DFT (LDA) gives the (11-20) surface of ZrTiC2 in R-3m (4.8 Å film) a DOS near E_F (about ±0.2 eV) of 0.530 states/eV per atom.
DFT-PBEsol gives a (100)-oriented surface of MgSiO3 in C2/m (12.6 Å thick layer) (remark: doubtful: it includes the strain energy of another functional's geometry) a specific surface energy of 0.28 J/m^2.
DFT-PBE predicts that the (100) surface of WMoSi4 in C2/m (8.1 Å film) has a DOS near E_F (about ±0.2 eV) of 0.543 states/eV per atom.
DFT-PBE gives the point defect Al_Cd in Li2MgAg4Cd intermetallic in R-3m (1 in every 4 substituted) a unit-cell parameter a of 4.622 Å, a length of lattice vector c of 22.61 Å, an average bond length at the dopant site (8 nearest neighbors) of 2.729 Å and a change in average atomic volume of -1.474 %.
DFT-HSE06 gives a (010)-oriented surface of AlGa2As2Sb in Cm (4.2 Å thick layer) a calculated band gap E_g of 2.24 eV.
DFT (LDA) gives a neutral Ba vacancy (8-fold site) in Ba3GeO5 in I4/mcm (36-atom cell, from the pure elements) a defect formation energy of 7.55 eV.
DFT-PBEsol predicts that the neutral point defect Cu_i in hafnium zirconium titanium oxide HfZrTi2O8 in I-4 (24-atom simulation cell, with respect to the elemental phases) has a defect formation energy of 4.24 eV.
DFT-r2SCAN gives the neutral point defect O_i in Al2B4PN5 in C222 (24-atom simulation cell, with respect to the elemental phases) (remark: doubtful: it includes the strain energy of another functional's geometry) a defect formation energy of 0.70 eV.